Computed values

Compound  Space group  System  Method  Remark  Work function φ [eV]
ScIrGa  Pnma  (100) surface, 12.6 Å film  DFT-r2SCAN  -  3.12
CuGe2Sc2  C2/m, no. 12  (010) face, 4.0 Å thick  DFT-PBEsol  -  3.99
Hf4NbN5  I4/m  (001) surface, 6.7 Å film  DFT-PBEsol  -  2.39
Cd2Sr  Imma, no. 74  (110) face, 4.3 Å thick  DFT-PBEsol  -  2.95
ClScSe  -  V(Se) (q = 0) in a sheet, 36-atom supercell  DFT-r2SCAN  -  4.57
In5NiRh4  P4/mmm, no. 123  (101) face, 9.2 Å thick  DFT-PBEsol  -  4.09
As6Ca3HfSc2  C2/m, no. 12  (010) face, 5.9 Å thick  DFT-HSE06  doubtful: this k-mesh is coarse for a metal  4.06
Fe2PdAl2B2  Cmmm  (100) surface, 4.3 Å film  DFT-PBEsol  -  4.67
Ru2Ta  I41/amd, no. 141  (001) face, 18.0 Å thick  WC  -  4.60
RhPt3  I4/mmm  (100) surface, 5.8 Å film  HSE12s  -  5.61
AlN2RuTi4  P-6m2, no. 187  (11-20) face, 5.9 Å thick  DFT-r2SCAN  -  3.44
AsCu4  I4/m, no. 87  (110) face, 4.1 Å thick  DFT-r2SCAN  -  4.28
Sc4InGaN2  P-6m2  (11-20) surface, 6.4 Å film  DFT-PBEsol  -  3.02
CuY3Zn2  P4/mmm, no. 123  (101) face, 13.2 Å thick  DFT-HSE06  -  3.52
CoNi3Pt3  Imm2, no. 44  (010) face, 7.2 Å thick  DFT-r2SCAN  -  5.01
Co3La2Ru  P63/mmc, no. 194  (10-10) face, 4.4 Å thick  DFT-r2SCAN  doubtful  2.22